Simulation summary

| Compound | Space group | Theory | Result |
|---|---|---|---|
| Li5Sn | Cmcm | DFT-PBE | theoretical density 2.41 g cm⁻³; E_coh 2.16 eV atom⁻¹; electronic density of states at the Fermi level N(E_F) 0.39 per eV per atom |
| K2CoBr4 | P2_1/m | r2SCAN+rVV10 | theoretical density 3.41 g cm⁻³; ΔE vs. competing phases -8 meV atom⁻¹; E_coh 3.24 eV atom⁻¹ |